## tetragonal LaVO4, temperature: 1200
PET-MAD results
mean CLTE, 300 K to 1200 K (MD, universal potential): 5.3 ppm/K
max-to-min spread Δα of the unit-cell axial expansivities between 300 and 1200 K in MD simulations using a universal potential: 6.1 ppm/K

## ThVO4 (I41/amd), temperature: 1200
PET-OMat, by classical dynamics results
mean CLTE, 300 K to 1200 K (MD, universal potential): 5.2 ppm/K

## TiFeCo2 (#225), temperature: 1200
PET-OMat results
mean CLTE, 300 K to 1200 K (MD, universal potential): 9.4 ppm/K
max-to-min spread Δα of the unit-cell axial expansivities between 300 and 1200 K in MD simulations using a universal potential: 0.0 ppm/K

## LaTa3WO12 (Pm), temperature: 1200
PET-MAD results
mean CLTE, 300 K to 1200 K (MD, universal potential): 4.8 ppm/K